Simulation summary

formula	system	method	remark	log10 of the net rate per site in s⁻¹, ignoring competing reactions (150 °C)	log10 of the net rate per site in s⁻¹, ignoring competing reactions (250 °C)	log10 of the net rate per site in s⁻¹, ignoring competing reactions (350 °C)	log10 of the net rate per site in s⁻¹, ignoring competing reactions (450 °C)
amorphous Al2O3 film surface with an areal OH density of 7.2/nm²	reaction O-H* + APTES → O-Si(OEt)2(C3H8N)* + EtOH (APTES = (3-aminopropyl)triethoxysilane), supercell area 1.11 nm², p_gas = 10 Pa	transition-state theory on r2SCAN+rVV10	this method missed its lab check on sticking probabilities; crowded by its periodic images; one patch of a glass that a learned potential made; the slab has a lower form	-1.8	0.8	2.5	1.9